DFT results

With r2SCAN, we obtain for the 57Fe Mössbauer spectrum of ErFe4Al9Si6 in P42/nmc a mean isomer shift δ (vs. α-Fe) of 0.12 mm/s. With r2SCAN, we obtain for BaAl4O7 in C2/c an electron effective mass m* of 0.44 m_e. Calculations on Sc3Cu2Ga in P-3m1 with r2SCAN yield a shear modulus of 44.1 GPa, an E of 114 GPa, a ν of 0.30, a mass density of 5.22 g/cm³, a bulk modulus of elasticity of 92.9 GPa and a Ranganathan–Ostoja-Starzewski anisotropy index of 1.0. Calculations on Sr3Y3ScTe8 in R-3m with r2SCAN+rVV10 yield an average Bader charge of Sr of 1.43 e, an average Bader charge of Y of 1.78 e, an average Bader charge of Sc of 1.67 e and an average Bader charge of Te of -1.41 e. Calculations on Y2Ni3AuGa4 in P-4m2 with r2SCAN (remark: metallic, and in good metals electrons carry most of the heat) yield a bulk-to-shear modulus ratio of 3.23, a longitudinal wave speed cL of 4.52 km s⁻¹, a sound velocity vT (shear mode) of 2.12 km s⁻¹, an average elastic wave velocity vm of 2.38 km s⁻¹, a Debye characteristic temperature of 277 K and a lower limit of lattice thermal conductivity of 0.74 W m⁻¹ K⁻¹. With r2SCAN, we obtain for Cu5Ag3 in P4/mmm an average Bader charge of Cu of 0.02 e and an average Bader charge of Ag of -0.03 e. With r2SCAN, we obtain for Ba3In2(HPO3)6 in R-3 a H 1s orbital occupancy per atom of 1.1, a DOS-weighted average of E − E_VBM over occupied H 1s states of -3.56 eV, a P 3p orbital occupancy per atom of 1.5, a DOS-weighted average of E − E_VBM over occupied P 3p states of -4.88 eV, an O 2p orbital occupancy per atom of 5.1 and a DOS-weighted average of E − E_VBM over occupied O 2p states of -2.21 eV. Calculations on TlICl in I4/mmm with r2SCAN yield a r2SCAN band gap without spin-orbit coupling of 1.79 eV.